Calculated properties

Formula	Space group	Theory	Result
hollandite-type manganese dioxide	-	Boltzmann equation in r2SCAN+U	κ_C/(κ_P + κ_C) at T = 300 K (r2SCAN+U phonon BTE) 0.37 %; mode-averaged phonon linewidth normalized by frequency at 300 K in r2SCAN with a Hubbard U correction 0.4 %
spinel cobalt manganite	-	Boltzmann equation in r2SCAN+U	κ_C/(κ_P + κ_C) at T = 300 K (r2SCAN+U phonon BTE) 2.48 %; mode-averaged phonon linewidth normalized by frequency at 300 K in r2SCAN with a Hubbard U correction 1.3 %
CaO₃	Aea2, #41	Boltzmann equation in r2SCAN+U+rVV10	κ_C/(κ_P + κ_C) at T = 300 K (r2SCAN+U phonon BTE) 13.22 %; κ_lat along the lowest-conductivity axis (T = 300 K, BTE, r²SCAN+U) 2.80 W m-1 K-1; r2SCAN+U Boltzmann-transport phonon thermal conductivity anisotropy factor (highest/lowest direction) at T = 300 K 1.18; mean fractional linewidth ⟨Γ/ω⟩ at T = 300 K from the r2SCAN+U phonon Boltzmann equation 5.66 %; average lattice thermal conductivity at 300 K (dispersion-corrected r2SCAN+U) 3.12 W m-1 K-1
HfMnSr₂O₆	I4/m, #87	Boltzmann equation in r2SCAN+U	κ_C/(κ_P + κ_C) at T = 300 K (r2SCAN+U phonon BTE) 12.00 %; mean fractional linewidth ⟨Γ/ω⟩ at T = 300 K from the r2SCAN+U phonon Boltzmann equation 2.75 %
barium monoferrite	Cmc2₁, #36	Boltzmann equation in r2SCAN+U	κ_C/(κ_P + κ_C) at T = 300 K (r2SCAN+U phonon BTE) 14.90 %; mode-averaged phonon linewidth normalized by frequency at 300 K in r2SCAN with a Hubbard U correction 2.6 %
fingerite (V₆Cu₁₁O₂₆)	-	Boltzmann equation in r2SCAN+U	κ_C/(κ_P + κ_C) at T = 300 K (r2SCAN+U phonon BTE) 33.00 %; mode-averaged phonon linewidth normalized by frequency at 300 K in r2SCAN with a Hubbard U correction 3.9 %
α-nickel molybdate	-	Boltzmann equation in r2SCAN+U	κ_C/(κ_P + κ_C) at T = 300 K (r2SCAN+U phonon BTE) 9.00 %; mean fractional linewidth ⟨Γ/ω⟩ at T = 300 K from the r2SCAN+U phonon Boltzmann equation 2.10 %
manganese orthostannate	P4₃22, #95	Boltzmann equation in r2SCAN+U	κ_C/(κ_P + κ_C) at T = 300 K (r2SCAN+U phonon BTE) 4.59 %; mode-averaged phonon linewidth normalized by frequency at 300 K in r2SCAN with a Hubbard U correction 1.8 %
orthorhombic gallium ferrite	-	Boltzmann equation in r2SCAN+U	κ_C/(κ_P + κ_C) at T = 300 K (r2SCAN+U phonon BTE) 14.35 %; mean fractional linewidth ⟨Γ/ω⟩ at T = 300 K from the r2SCAN+U phonon Boltzmann equation 1.79 %
Mn₃ZnCu₂O₈	P4₃32, #212	Boltzmann equation in r2SCAN+U	κ_C/(κ_P + κ_C) at T = 300 K (r2SCAN+U phonon BTE) 11.11 %; mean fractional linewidth ⟨Γ/ω⟩ at T = 300 K from the r2SCAN+U phonon Boltzmann equation 2.16 %
mcbirneyite (copper(II) orthovanadate)	-	Boltzmann equation in r2SCAN+U	κ_C/(κ_P + κ_C) at T = 300 K (r2SCAN+U phonon BTE) 15.01 %; mode-averaged phonon linewidth normalized by frequency at 300 K in r2SCAN with a Hubbard U correction 3.9 %
chromium vanadate-III	-	Boltzmann equation in r2SCAN+U	κ_C/(κ_P + κ_C) at T = 300 K (r2SCAN+U phonon BTE) 0.83 %; mean fractional linewidth ⟨Γ/ω⟩ at T = 300 K from the r2SCAN+U phonon Boltzmann equation 0.64 %
β-copper tetraborate	-	Boltzmann equation in r2SCAN+U	κ_C/(κ_P + κ_C) at T = 300 K (r2SCAN+U phonon BTE) 1.87 %; mean fractional linewidth ⟨Γ/ω⟩ at T = 300 K from the r2SCAN+U phonon Boltzmann equation 0.60 %
manganese antimonate	P-31m, #162	Boltzmann equation in r2SCAN+U	κ_C/(κ_P + κ_C) at T = 300 K (r2SCAN+U phonon BTE) 1.99 %; mean fractional linewidth ⟨Γ/ω⟩ at T = 300 K from the r2SCAN+U phonon Boltzmann equation 1.18 %
TaMnO₄	P-1, #2	Boltzmann equation in r2SCAN+U	κ_C/(κ_P + κ_C) at T = 300 K (r2SCAN+U phonon BTE) 4.30 %; mode-averaged phonon linewidth normalized by frequency at 300 K in r2SCAN with a Hubbard U correction 1.6 %
sarcopside-type nickel phosphate	-	Boltzmann equation in r2SCAN+U	κ_C/(κ_P + κ_C) at T = 300 K (r2SCAN+U phonon BTE) 3.90 %; mean fractional linewidth ⟨Γ/ω⟩ at T = 300 K from the r2SCAN+U phonon Boltzmann equation 1.46 %